At the GGA-PBEsol level, wz-AlN ((0001) epitaxial film, in-plane biaxial strain -1%) (remark: the same calculation in r2SCAN+rVV10 missed its lab check) shows an optical dielectric constant normal to the c-axis of 4.51 and a high-frequency dielectric constant parallel to the c axis of 4.76.
According to optB88-vdW//r²SCAN+rVV10, the reaction O-H* + SiH4 → O-SiH3* + H2 on amorphous SiO2 with 4.1 OH per nm² (1.45 nm² cell) (remark: r2SCAN+rVV10 missed its lab check on barriers; one patch of a glass that a learned potential made; the slab has a lower form) has an activation barrier relative to the adsorbed state of 1.55 eV and a saddle-point energy relative to the isolated reactants of 1.12 eV.
According to rev-vdW-DF2, the CCHCH(O)CHCHCH ring adsorbed on Mo(321) (remark: this method missed its lab check) has a ΔE_form with H2O, CH4 and H2 gases as the energy reference of 4.35 eV.
At the rev-vdW-DF2 level, NH3/Ir(211) (remark: this method missed its lab check) shows an adsorption energy, with more negative values meaning stronger binding of -1.46 eV.